Simulation summary

| Compound | Space group | Case | Functional | Remark | Result |
|---|---|---|---|---|---|
| NbC | Fm-3m | dissolved V, rich limits set by the pure elements or spontaneous vacancies, ignoring other compounds | optB86b-vdW on r2SCAN geometries | the same calculation in r2SCAN missed its lab check; this route is in doubt | equilibrium activation energy of diffusion by Nb vacancies, from its most stable site (Nb-rich) 8.11 eV; equilibrium activation energy of diffusion by Nb vacancies, from its most stable site (C-rich) 7.98 eV |
| niobium disilicide | P6₂22, no. 180 | dissolved Rh, chemical-potential range limited by precipitation of the pure elements or by vacancies forming spontaneously, without other compounds as competing phases | PBEsol on r2SCAN geometries | the same calculation in r2SCAN missed its lab check; this route is in doubt | equilibrium activation energy of diffusion by Nb vacancies, from its most stable site (Nb-rich) 9.11 eV; equilibrium activation energy of diffusion by Nb vacancies, from its most stable site (Si-rich) 6.52 eV |